Computed values

N₂H₄* dissociation to NH₂NH* + H* on Cl/Ru(0001) with 5.9 Cl atoms/nm², 1.02 nm² cell | rev-vdW-DF2 (remark: this method missed its lab check on clean surfaces' barriers; any barrier to entering the layer is left out) | energy of the transition state relative to the gas-phase reactant -0.64 eV
aqueous etch step in which acetic acid breaks the Al-O bond of the Al₂O₃ model cluster Al(OH)₂(H₂O)-OAl(OH)₂(H₂O), 3 further explicit waters, etchant at 1 mol/L, a path on which the metal first binds the new group | PBE0-D3(BJ)/SMD//B3LYP-D4 (remark: this method missed its lab check; the metal has fewer neighbors than in many solids, so may react far more easily than its film; the metal may hold too few waters; ωB97M-V's barriers on metals are below measured ones; forms with a further bridge, which can be much lower, were left out) | log10 of the Eyring rate per bond in s⁻¹ (25 °C, 1 mol/L of etchant) 3.6
fluorinated monoclinic HfO₂(1̄11) surface at a F coverage of 18.3 nm⁻², ligand transfer F* + In(CH3)3 → CH3* + InF(CH3)2, which hands CH3 to a top Hf atom (originally bonded to 5 F and 3 O), 1.31 nm² cell | r2SCAN+rVV10 (remark: not checked against measurements; the starting site has a lower form; the surface is metastable, as it has a lower form) | energy of the most strongly bound state found (relative to the separated reactants) -1.52 eV | reaction energy (from the most strongly bound state found to the separated products) 2.54 eV
sphalerite (zinc sulphide), aluminum dopant on a zinc site neighboring a silver dopant on a zinc site, in its lowest form at each charge | HSE (remark: not checked against measurements) | transition level above valence band (+1/0) 0.24 eV | pressure coefficient of the transition level's height above the valence band (+1/0) -7 meV/GPa | pressure coefficient of the transition level's depth below the conduction band (+1/0) 70 meV/GPa
gas-phase ion-pair formation e⁻ + MgH(NMe2) → MgH⁻ + NMe2⁺ (rearranged) + e⁻ | PBE0-D3(BJ)//ωB97X-D3(BJ) (remark: not checked against measurements) | thermochemical threshold energy at 0 K 7.80 eV
4H-SiC in P63mc, Be on Si's site next to Sc on Si's site, 4H polytype, charge -2, spin 1/2, on the hexagonal site of Si and the quasi-cubic site of Si, about Cs symmetry, nucleus: Sc with 5 C at 2.10 to 2.79 Å, part of the defect, 2.11 Å from the atom with the most spin | HSE (remark: not checked against measurements) | quadrupole coupling eQVzz/h of ⁴⁵Sc 11.7 MHz | field-gradient asymmetry η 0.40
Ti₅Si₃(0001) slab with one Ag atom substituted at the Ti site 1.1 Å below its Si/Ti-terminated surface | rev-vdW-DF2 | height of Ag above the clean surface's top atoms -0.97 Å | displacement of Ag from the lattice site 0.16 Å | distance from Ag to the nearest Si 2.58 Å | distance from Ag to the nearest Ti 2.83 Å | Bader charge of Ag -0.48 e | largest displacement of a host atom 0.08 Å
short-circuited NiSi₂(111)/Ga₀.₆₇Sc₀.₃₃N(0001)/NiSi₂(111) capacitor with a wurtzite film and Si-terminated electrodes, 8 cation planes thick, ordered alloy with zigzag chains of the rarer cation, fluorite-type NiSi2 strained to fit the film, abrupt single-domain model | r2SCAN+rVV10 (remark: not checked against measurements) | out-of-plane electric field in the film (negative if it opposes the polarization) -0.2 MV/cm
gaseous MoCl5(hmds)⁺, doublet, rearranged, cation of: (bis(trimethylsilyl)amido)pentachloromolybdenum | ωB97X-D3(BJ) (remark: the ion is at best metastable) | shortest Mo-Cl distance 2.209 Å | Mo-N distance 1.790 Å
reaction Rh(hfac)(CO)2* + O* → Rh(CF3C(O)CC(CF3)O)(CO)2* + OH* on Rh(111) precovered with 7.6 O per nm², 1.57 nm² cell, hfac: hexafluoroacetylacetonate | r2SCAN+rVV10//rev-vdW-DF2 (remark: the same calculation in rev-vdW-DF2 missed its lab check on clean surfaces' barriers; the layer rearranges into a higher form than its reference, and a lower one may exist; the layer has a lower arrangement that the search missed; the barrier may be too high, as the path starts above the reactants' lowest state; the search may have missed a lower arrangement of the layer; the slab's lower magnetic state isn't used) | activation barrier from the separately adsorbed reactants 2.50 eV
reaction Si₂Cl₆* → SiCl₂SiCl₃* + Cl* on Si-terminated TaSi₂(101̄2) precovered with 2.6 N(CH₃)₂ per nm², 1.53 nm² cell | optB88-vdW//rev-vdW-DF2 (remark: the same calculation in rev-vdW-DF2 missed its lab check on clean surfaces' barriers) | activation barrier from the adsorbed reactant 1.15 eV | energy of the transition state relative to the gas-phase reactant 0.22 eV | energy of the transition state less that on the clean surface, both relative to the gas 0.53 eV
[Au(NO₃)(OH)]⁻ anion in water, linear, singlet, ligand bound by 1 O; ligand, in any protonation state: nitrate | B3LYP-D4/C-PCM with no outer waters | O-H bond length of the most positive H 0.970 Å | zero-point energy 73.2 kJ/mol | coordination number of Au 2
Hf₀.₅Zr₀.₅O₂ in the monoclinic P21/c phase, Y substituting on 6.25% of cation sites and Cl on 3.12% of anion sites, stress-free, one quasi-random Hf15Zr15Y2O62Cl2 cell | r2SCAN+rVV10 | effective coordination number of O 3.4 | mean bond length of O 2.144 Å | effective coordination number of Cl 3.5 | mean bond length of Cl 2.593 Å
BSG (Si₃₀B₈O₇₂, B:Si = 4:15), reaction Si-O + NH3 → Si-NH2 + H-O of one molecule with one Si-O bond, at one 1.61 Å bond picked as typical, with the attacked Si bonded to 4 O, and the leaving O to 2 Si at an angle of 144° to the bond | transition-state theory on r2SCAN+rVV10 (remark: not checked against measurements; the glass is a bond-switching model; may be several orders of magnitude too high; no tunnelling or back reaction) | log10 of the rate constant in s⁻¹ (once the molecule is beside the bond, 25 °C) -21.4 | log10 of the rate per bond in s⁻¹ (in equilibrium with the gas at 1 bar, 25 °C) -21.5
ordered Hf₀.₅Zr₀.₅O₂ in Pc, missing oxygen atom neighboring a magnesium dopant on a hafnium site, on the O site with 2 Hf + 1 Zr neighbours at a mean 2.11 Å, net spin 0 μB at charge +2 and 1 μB at charge +1 | r²SCAN (remark: one charge is never the lowest (negative U); one vibration describes it poorly; the host also self-traps holes; from an extrapolated curve; such barriers missed their lab check, and real ones can be far lower) | Marcus capture barrier (hole capture at charge +1) 0.66 eV
Mg,Nb-codoped polar orthorhombic Hf₀.₅Zr₀.₅O₂ (Pca2₁) with 6.25% Mg and 12.5% Nb on the cation sites, stress-free, one quasi-random Hf13Zr13Nb4Mg2O64 cell, single domain, axis 1 the long one and 3 along the polarization as counted from fluorite | GGA-PBEsol (remark: not checked against measurements) | piezoelectric constant d33 -2.0 pm/V | piezoelectric constant d31 -4.7 pm/V | piezoelectric constant d32 -2.5 pm/V | piezoelectric constant d15 -3.4 pm/V | piezoelectric constant d24 9.5 pm/V | piezoelectric constant d33,f of a clamped film (along c) -4.07 pm/V
baddeleyite (zirconium dioxide), nickel dopant on a zirconium site, charge -1, spin 1/2, about C1 symmetry, nucleus: O with 2 Zr at 2.01 to 2.09 Å and 1 Ni at 2.18 Å, 2.18 Å from the atom with the most spin | r2SCAN on HSE06 geometries (remark: in a test radical the isotropic part was over 25% off the all-electron value) | isotropic ¹⁷O hyperfine coupling a -57.0 MHz | axial ¹⁷O hyperfine coupling b (A∥ = a + 2b) -13.0 MHz
Nb_Mo+Cl_S complex, two substituents on neighbouring sites, in isolated free-standing monolayer 2H-MoS₂ | HSE (remark: a lower bound, as the guest's own compounds aren't counted; not checked against measurements) | formation energy when neutral (Mo-rich, with Nb from bcc Nb and Cl from Cl2 gas) -2.36 eV | formation energy when neutral (S-rich, with Nb from bcc Nb and Cl from Cl2 gas) -3.82 eV
O vacancy near the interface of ZrO₂/SiO₂ on the Si(001) substrate, 0.4 Å into the amorphous SiO2 from interface 3, the second interface of SiO2 with ZrO2, at a site bonded to 1 Si + 2 Zr | HSE (remark: one site in one model) | net spin moment (charge state +2) 0.00 μB | shortest distance across the vacancy, Si-Zr (charge state +2) 3.66 Å
gold at the [11̄0] tilt Σ11 (113) symmetric coincidence-site-lattice grain boundary in FCC Cu, one solute atom per 0.85 nm² | r²SCAN (remark: not checked against measurements) | free-surface segregation energy from a substitutional site in bulk Cu (negative if bound) (solute at its most stable site on either fracture surface) -0.65 eV
gas-phase dissociative electron attachment e⁻ + PMe2(tBu) → PMe2⁻ + tBu | ωB97M-V//ωB97X-D3(BJ) (remark: not checked against measurements) | thermochemical threshold energy at 0 K 2.22 eV
In-Ga-Zn oxide (amorphous, 3:2:1 metal atomic ratio), O atom (bonded to 1 In and 2 Ga; 2.68 Å from the defect) at an O vacancy holding two H (charge 0; as two H on metals; the missing O was bonded to 2 In and 2 Ga; nearest metals Ga at 1.6 Å, Ga at 1.9 Å, In at 2.9 Å, In at 3.4 Å and In at 3.5 Å) | LAK on r2SCAN geometries (remark: such values missed their lab check; a learned potential made the glass; includes a lasting rearrangement of the glass) | quadrupole coupling C_Q of ¹⁷O 4.17 MHz
a-SiO₂ carrying 2.1 trimethylsilyloxy groups and 2.1 OH per square nanometre, C atom (in C3H6O2; bonded to 2 H and 2 C) of reacted EtCOOH (turned into C4H9O2 (with CH3 from the slab, on Si)), coverage 0.69 per nm² | PBEsol ΔSCF on r2SCAN+rVV10 geometries (remark: its lab check passed, but had no case like this; one small patch, and a learned potential made the glass; the surface is metastable, as it has a lower form; other products may be lower) | core-level C 1s binding energy (from the vacuum level of the adsorbate-free surface, calibrated to one measured line) 289.59 eV
Se-doped AlAs (F-43m, 6.25% of As sites substituted, 1.4×10²¹ cm⁻³), periodic array of neutral dopants, at the undoped r2SCAN lattice, no spin-orbit coupling | LAK on r2SCAN geometries (remark: the same calculation in HSE06 missed its lab check) | Fermi level above the valence band edge 2.655 eV | optical effective mass of the electrons 0.460 m_e | unscreened plasma energy 2.02 eV
zinc-blende GaAs in F-43m, interstitial Ti, charge +1, spin 3/2, about Td symmetry, nucleus: As with 4 Ga at 2.46 to 2.53 Å and 1 Ti at 2.85 Å, 2.85 Å from the atom with the most spin, mean of 6 alike | PBEsol on HSE06 geometries | quadrupole coupling eQVzz/h of ⁷⁵As -13.4 MHz | net spin on the atom (in its Voronoi cell) 0.088 electrons
the transition state of the gas-phase ligand exchange Pt(acac)2 + SiH2Cl2 → PtH(acac) + SiHCl2OC(CH3)(CHC(CH3)(O)), singlet path; acac: acetylacetonate | ωB97X-D3(BJ) | Pt-O distance (breaking bond) 1.98 Å | Pt-O Mayer bond order (breaking bond) 0.77 | Si-H distance (breaking bond) 1.52 Å | Si-H Mayer bond order (breaking bond) 0.75 | Pt-H distance (forming bond) 1.85 Å | Pt-H Mayer bond order (forming bond) 0.26
gallium(III) oxide (Ga₂O₃) in C2/m, β-gallia-type structure, axes b < c < a, β = 104°, in compression along [001], other stresses relaxed | r²SCAN (remark: past the first instability in r2SCAN) | strain energy (at 24% compressive strain) 632.2 meV/atom | strain energy (at 24.2% compressive strain) 649.6 meV/atom | strain energy (at 24.5% compressive strain) 666.9 meV/atom | strain energy (at 25% compressive strain) 702.2 meV/atom | strain energy (at 25.5% compressive strain) 736.9 meV/atom | strain energy (at 26% compressive strain) 769.2 meV/atom
gaseous ZrF4(CO), name: carbonyltetrafluorozirconium | binary-encounter-Bethe (BEB) theory on G0W0 levels//ωB97X-D3(BJ) (remark: not checked against measurements) | peak total electron-impact ionization cross section 11.1 Å² | electron energy at the peak of the ionization cross section 111 eV
aqueous-phase scission of the germanium–silicon bond in GeH₂(SiH₃)-SiH₃ (a molecular model for SiGe) by the HF₂⁻ ion, 2 further explicit waters, etchant at 1 mol/L, direct path with no adduct | PBE0-D3(BJ)/SMD//B3LYP-D4 (remark: this method missed its lab check; the change with temperature is unreliable; ωB97M-V's barriers for Ge and SiGe are far above those from measured etch rates) | log10 of the Eyring rate per bond in s⁻¹ (80 °C, 1 mol/L of etchant) -12.3
aqueous HF attack breaking the Si-O bond at Si(CH₃)₂-O in the low-κ organosilicate ring model Si(CH₃)₂O(SiH₂O)₃, 3 further explicit waters, etchant at 1 mol/L, associative path | ωB97M-V/SMD//B3LYP-D4 (remark: this method missed its lab check; in ωB97M-V/SMD it lies below a neighboring minimum, so is no barrier from that side) | Gibbs energy of the first transition state relative to the separated reactants (Si-F forms and 2 H transfers, 25 °C) 93.7 kJ/mol | Gibbs energy of the second transition state relative to the separated reactants (Si-O breaks and 2 H transfers, 25 °C) 88.4 kJ/mol
amorphous oxide of In and Zn in the atomic ratio 1:5, O atom (neighbours Zn at 1.89 Å (which has 3 O), Zn at 1.98 Å (4 O), Zn at 2.13 Å (4 O), Zn at 2.15 Å (4 O); 1.61 Å from the defect) at an O vacancy (charge +2; the missing O was bonded to 4 Zn; nearest metals Zn at 1.9 Å, Zn at 1.9 Å, Zn at 2.1 Å, Zn at 2.3 Å and Zn at 3.4 Å), 1 eV broadening, energy scale calibrated to ZnO's measured peak | r2SCAN with half a core hole (remark: not checked against measurements; a learned potential made the glass; includes a lasting rearrangement of the glass) | peak cross-section of the O K-edge absorption (1st of 3 peaks) 1.18 Mb | peak cross-section of the O K-edge absorption (2nd of 3 peaks) 0.58 Mb | peak cross-section of the O K-edge absorption (3rd of 3 peaks) 0.47 Mb
one Cr adatom on free-standing monolayer 1H-MoS₂ with two S vacancies, one per face at the closest possible separation, under 2% biaxial tensile strain | HSE06+rVV10 on r2SCAN+rVV10 geometries (remark: the same calculation in r2SCAN+rVV10 missed its lab check; the top is a crossing of two electronic states) | energy relative to the free atom (at the transition state for passing through) -0.25 eV | energy relative to an adatom on the pristine sheet (at the transition state for passing through) 1.25 eV